DFT results

When Zr2CeO6 in Pca21, no. 29 is calculated with PBEsol, the calculated density is 6.48 g cm⁻³.
We ran r2SCAN on NbHfB4 in P6/mmm, no. 191 and found that its calculated density is 9.13 g cm⁻³, its formation energy with respect to competing phases is -2 meV atom⁻¹, its cohesive energy is 7.17 eV atom⁻¹ and its total density of states (TDOS) at EF is 0.22 per eV per atom.
We ran r2SCAN+D4 on ordered BiOI0.5Cl0.5 in P4mm, no. 99 and found that its calculated density is 7.76 g cm⁻³ and its formation energy with respect to competing phases is 12 meV atom⁻¹.
We ran r2SCAN on Ga2Hg3Mg6 in Ibam, no. 72 and found that its calculated density is 6.47 g cm⁻³, its formation energy with respect to competing phases is 54 meV atom⁻¹, its cohesive energy is 1.73 eV atom⁻¹ and its total density of states (TDOS) at EF is 0.32 per eV per atom.
When AgBiI4O12 in Cc, no. 9 is calculated with r2SCAN+rVV10, the calculated density is 6.10 g cm⁻³, the formation energy with respect to competing phases is 2 meV atom⁻¹ and the cohesive energy is 3.07 eV atom⁻¹.
When PtPdPo2 in P-3m1, no. 164 is calculated with r2SCAN+rVV10, the calculated density is 12.84 g cm⁻³, the formation energy with respect to competing phases is 42 meV atom⁻¹, the cohesive energy is 4.08 eV atom⁻¹ and the total density of states (TDOS) at EF is 0.49 per eV per atom.
When AuTlCl4 in I41/a, no. 88 is calculated with r2SCAN+rVV10, the calculated density is 5.44 g cm⁻³, the formation energy with respect to competing phases is 55 meV atom⁻¹ and the cohesive energy is 2.64 eV atom⁻¹.
We ran PBEsol on Sc2Cd6SnC in R-3m and found that its calculated density is 7.26 g cm⁻³ and its total density of states (TDOS) at EF is 0.49 per eV per atom.
When CeBa2Li2O5 in C2/m, no. 12 is calculated with r2SCAN, the calculated density is 5.61 g cm⁻³, the formation energy with respect to competing phases is 1 meV atom⁻¹ and the cohesive energy is 5.41 eV atom⁻¹.
When LaAgCs2Cl6 in Fm-3m, no. 225 is calculated with r2SCAN+rVV10, the calculated density is 3.74 g cm⁻³, the formation energy with respect to competing phases is 28 meV atom⁻¹ and the cohesive energy is 3.91 eV atom⁻¹.
When ZnLuCCl in P-3m1, no. 164 is calculated with r2SCAN+D4, the calculated density is 7.15 g cm⁻³ and the formation energy with respect to competing phases is 139 meV atom⁻¹.
When TiMoO10P2 in C2/c, no. 15 is calculated with r2SCAN+rVV10, the calculated density is 3.84 g cm⁻³, the formation energy with respect to competing phases is 15 meV atom⁻¹ and the cohesive energy is 5.85 eV atom⁻¹.
When Cu3K3P2 in R-3m, no. 166 is calculated with r2SCAN, the calculated density is 3.32 g cm⁻³, the formation energy with respect to competing phases is -48 meV atom⁻¹ and the cohesive energy is 3.04 eV atom⁻¹.
We ran r2SCAN+rVV10 on Pb2GeCl6 in P212121, no. 19 and found that its calculated density is 5.07 g cm⁻³, its formation energy with respect to competing phases is 20 meV atom⁻¹ and its cohesive energy is 3.29 eV atom⁻¹.
When BeB2Se4 in I-4, no. 82 is calculated with r2SCAN, the calculated density is 4.82 g cm⁻³, the formation energy with respect to competing phases is 55 meV atom⁻¹ and the cohesive energy is 4.12 eV atom⁻¹.
When VBe2O3F3 in C2, no. 5 is calculated with r2SCAN, the calculated density is 2.45 g cm⁻³, the formation energy with respect to competing phases is 15 meV atom⁻¹ and the cohesive energy is 5.63 eV atom⁻¹.